DFT results

A Ga atom (with a share of the trapped electrons; neighbours O at 1.89, 1.93 and 1.93 Å; nearest metal In at 2.64 Å; 3.13 Å from the defect) at interstitial H (charge -1; as a hydroxyl; nearest metals Ga at 2.4 Å, Zn at 2.6 Å, In at 2.8 Å, Ga at 3.1 Å and Zn at 3.3 Å) in amorphous InGaZnO$_4$ (a-InGaZnO$_4$) was studied in LAK on r²SCAN geometries (remark: such values missed their lab check; a learned potential made the glass; metals trap two of the electrons, and in HSE06 such forms are almost never as stable as charge +1; includes a lasting rearrangement of the glass), where its ⁷¹Ga NMR quadrupolar coupling parameter C_Q equals -20.9 MHz and its quadrupolar asymmetry equals 0.53.

gaseous HfOI2⁺ (doublet, cation of: diiodooxohafnium) was studied in ωB97X-D3(BJ), where its vibrational zero-point energy equals 0.110 eV.

Within rev-vdW-DF2, the reaction CH2CCH* → CHCCH* + H* on N-terminated ε-TaN(10-11) (remark: this method missed its lab check) is found to have an activation barrier relative to the adsorbed reactant of 1.70 eV.

Within PBEsol on r²SCAN+rVV10 geometries, a free-standing (100) film of 3 cation layers cut from antipolar orthorhombic (Pbca) Hf0.5Zr0.5O2 (indexed on a 10.0 × 5.2 × 5.1 Å cell, Hf and Zr in alternate planes, bare) (remark: not checked against measurements; it may have no barrier to the lower form; only metastable) is found to have a surface energy σ (mean of both faces) of 2.11 J/m^2, an E$_{rel}$ (reference: bulk monoclinic P21/c) of 1205.2 meV per cation and a magnitude of the vacuum potential step across the slab of 0.20 eV.

Within LAK ΔSCF on r²SCAN geometries, an Al atom (bonded to 5 O at 1.77 to 1.98 Å; 3.7 Å into the amorphous Al2O3 from the electrode's outer plane) in a stack of Ru(0001)/amorphous Al$_2$O$_3$/Ru(0001) stack (remark: atoms' shifts narrowly missed their lab check; one small model of the interface; the stack has a lower, rebuilt form; the oxide's binding energies are probably too high) is found to have an Al 2p core-electron binding energy (CEBE) from the Fermi level, with one-line calibration to experiment of 74.76 eV.

Within CCSD(T)//ωB97X-D3(BJ), ion-pair production in the gas phase (e + MoF$_5$Cl → MoF$_5$⁺ + Cl⁻ + e) (remark: not checked against measurements; some of this molecule's thresholds have a large triples correction) is found to have a reaction threshold energy from thermochemistry at 0 K of 8.60 eV.

Within HSE06 (partly with r²SCAN force constants) + T-matrix and Boltzmann transport, Y on Ga's site in zinc-blende GaAs [F-43m] (neutral, 1e20 defects/cm³) (remark: the same calculation in r2SCAN missed its lab check; from a small supercell, whose images affect the defect strongly) is found to have a κ$_L$ at 200 K of 31.3 W/mK, a κ$_L$ at 400 K of 18.2 W/mK and a κ$_L$ at 600 K of 12.9 W/mK.

Within LAK on r²SCAN geometries, an O atom (bonded to 3 In and 1 Zn at 2.01 to 2.22 Å) in In-Ga-Zn oxide (amorphous, 5:1:3 metal atomic ratio) (defect-free, quenched sample 3) (remark: such values missed their lab check; a learned potential made the glass) is found to have a ¹⁷O NMR quadrupolar coupling parameter C_Q of 1.46 MHz.